Q: What does PBEsol give for orthorhombic Ag₁₁CuSn₄ (No. 38) ((001)-plane biaxial strain: +2.4%, cell clamped out of plane)?
A: The density of electronic states g(E) within roughly 0.4 eV on either side of the Fermi level is 0.270 states/eV per atom, the E(ε) − E(0) is 13.46 meV per atom and the average of the two in-plane principal stresses (tension taken as positive) is 4.623 GPa.